{"compound": "NbZr4CN4", "space_group": "No. 160", "method": "r²SCAN", "calculated VBM–CBM gap [eV]": 0.00}
{"compound": "Ni2TiTa", "space_group": "No. 123", "method": "PET-OMat-S (machine-learned potential)", "single-crystal elastic constant C11 [GPa]": 259.5, "single-crystal elastic constant C12 [GPa]": 112.0, "single-crystal elastic constant C13 [GPa]": 145.6, "single-crystal elastic constant C33 [GPa]": 226.6, "single-crystal elastic constant C44 [GPa]": 47.71}
{"compound": "ZnPbHg6S8", "space_group": "Pm", "method": "TASK", "calculated min. direct gap [eV]": 1.431}
{"compound": "InNi4Lu2Si3", "space_group": "No. 115", "method": "TASK", "near-Fermi-level density of states (DOS, window half-width ≈ 0.2 eV) [states/eV per atom]": 0.472}